formula & space group & method & remark & Pugh's ductility index (B/G) & compressional wave velocity [km s⁻¹] & transverse acoustic velocity [km s⁻¹] & Debye-averaged speed of sound [km s⁻¹] & characteristic Debye temperature Θ [K] & lower limit of lattice thermal conductivity [W/m-K] \\
\hline
La2NiPd3Ge4 & P-4m2 & DFT-r2SCAN & metallic, and in good metals electrons carry most of the heat & 3.34 & 4.46 & 2.06 & 2.32 & 259 & 0.67 \\